Al on Ti's site in rutile TiO2 (P42/mnm) (charge 0, spin 1/2, about C1 symmetry, nucleus: Ti with 6 O at 1.82 to 2.16 Å, 2.16 Å from the atom with the most spin) was studied in HSE06 hybrid DFT, where its A_iso(⁴⁷Ti) equals 2.75 MHz, its ⁴⁷Ti anisotropic hyperfine coupling b (A∥ = a + 2b) equals 0.17 MHz, its ⁴⁷Ti QCC equals 23.0 MHz, its nuclear quadrupole coupling asymmetry η equals 0.77, its atomic spin population (Voronoi partitioning) equals -0.015 electrons and its spin-up minus spin-down s occupation in the atom's PAW sphere equals -0.001 electrons.